First-principles data

N/Rh(111) with 8.0 N atoms nm⁻² adsorbed on the originally clean surface, in-plane supercell area: 0.75 nm2 by r2SCAN+rVV10 (remark: r2SCAN+rVV10's magnetism here may be an artefact) → pre-modification mean Bader charge of surface Rh that becomes bonded to 1 added N -0.05 e, Q_Bader (mean, after modification) of surface Rh bonded to 1 added N 0.23 e, mean Rh–Rh back-bond length before modification, for back bonds that stay intact, surface Rh bonded to 1 of the added N 2.668 Å, average backbond length to Rh after the modification for surface Rh bound to 1 of the added N (intact backbonds only) 2.680 Å
initially bare tetragonal SrTiO3(001), SrO-ended, after replacing 9.9 O per nm² by S, in-plane supercell area: 1.21 nm2 by r2SCAN+rVV10 (remark: the slab may be too thin; this coverage is unstable against its neighbours, or a lower structure was missed) → pre-modification mean Bader charge of surface Ti that becomes bonded to 1 added S 2.32 e, Q_Bader (mean, after modification) of surface Ti bonded to 1 added S 2.25 e, avg. Ti-O back bond length, surface before modification, intact bonds, surface Ti with 1 added S 1.950 Å, post-modification average Ti–O back-bond distance (unbroken bonds) at surface Ti sites with 1 added S 1.959 Å
AlN(0001) with 4.0 × 10¹⁴ HF/cm² adsorbed on an initial termination of 75% Al–OH and 25% Al–H₂O, in-plane supercell area: 1.00 nm2 by r2SCAN+rVV10 (remark: a rebuilt layer, which a real surface needn't reach; the polar slab has an unscreened field; the starting surface has a lower form) → pre-modification mean Bader charge of surface Al that becomes bonded to 1 added F 2.52 e, Q_Bader (mean, after modification) of surface Al bonded to 1 added F 2.53 e, avg. Al-N back bond length, surface before modification, intact bonds, surface Al with 1 added F 1.895 Å, post-modification average Al–N back-bond distance (unbroken bonds) at surface Al sites with 1 added F 1.876 Å
bare 2×2-reconstructed Si(111) containing adatoms and rest atoms, following iodine adsorption to 2.6 × 10¹⁴ cm⁻², in-plane supercell area: 1.53 nm2 by r2SCAN+rVV10 (remark: a rebuilt layer, which a real surface needn't reach) → pre-modification mean Bader charge of surface Si that becomes bonded to 1 added I 0.05 e, Q_Bader (mean, after modification) of surface Si bonded to 1 added I 0.42 e, mean Si–Si back-bond length before modification, for back bonds that stay intact, surface Si bonded to 1 of the added I 2.405 Å, average backbond length to Si after the modification for surface Si bound to 1 of the added I (intact backbonds only) 2.410 Å
clean 4H-SiC(112̄0) after uptake of 11.2 HCl/nm², in-plane supercell area: 1.07 nm2 by r2SCAN+rVV10 (remark: a rebuilt layer, which a real surface needn't reach) → pre-modification mean Bader charge of surface Si that becomes bonded to 1 added Cl 2.77 e, Q_Bader (mean, after modification) of surface Si bonded to 1 added Cl 2.94 e, avg. Si-C back bond length, surface before modification, intact bonds, surface Si with 1 added Cl 1.805 Å, post-modification average Si–C back-bond distance (unbroken bonds) at surface Si sites with 1 added Cl 1.858 Å